crystal; system; theory; remark; result
free-standing Hf0.5Zr0.5O2 slab (parent phase: monoclinic P21/c, orientation: (-101), cation layers: 8); hafnium planes alternating with zirconium planes, each surface carrying 1 NH in place of 1 O per 35 Å² cell; HSE06 on r2SCAN+rVV10 geometries; not checked against measurements; "surface energy σ (mean of both faces, relative to the crystal and free NH3 and H2O at 0 K) 1.82 J/m2; E_rel w.r.t. bulk monoclinic P21/c, NH3(g) and H2O(g) at 0 K 498.0 meV per cation; reaction energy relative to the bare film per O replaced by NH, with NH3 consumed and H2O released (negative if favorable) 0.899 eV"
a free-standing (111) film of 5 cation layers cut from cubic (Fm-3m) HfO2; bare, held to its symmetry; r2SCAN+rVV10; "not checked against measurements; keeps its phase only while its symmetry is held"; "surface energy σ (mean of both faces) 1.34 J/m2; total energy relative to the bulk m-phase (P21/c) 572.4 meV per cation; ΔE above the lowest-energy configuration found for the same film 30 meV per cation; size of the vacuum-level shift from one face to the other 0.00 eV"